r²SCAN+D3(BJ)-ATM run on Rb3Li2I5 (space group Immm) finished: directionally averaged hole effective mass (harmonic mean) = 0.942 m_e
OFR2 run on CuNa2CsS2 (space group #139) finished: directionally averaged hole effective mass (harmonic mean) = 1.740 m_e
r²SCAN+D3(BJ) run on Sb6S4Te5 (space group #8), 2D slab, 1L nanosheet finished: directionally averaged hole effective mass (harmonic mean) = 0.486 m_e
r2SCAN meta-GGA run on ZrCu4S4 (space group #121) (remark: doubtful) finished: directionally averaged hole effective mass (harmonic mean) = 1.560 m_e
BLYP run on AgNa2PO4 (space group #121) finished: directionally averaged hole effective mass (harmonic mean) = 1.711 m_e
r2SCAN meta-GGA run on AlCd2AgSe4 (space group #121) (remark: doubtful) finished: directionally averaged hole effective mass (harmonic mean) = 0.457 m_e
r2SCAN meta-GGA run on InSe, 2D slab (remark: doubtful) finished: directionally averaged hole effective mass (harmonic mean) = 3.943 m_e
r²SCAN+D3(BJ) run on AsSe2 (space group #12) finished: directionally averaged hole effective mass (harmonic mean) = 0.264 m_e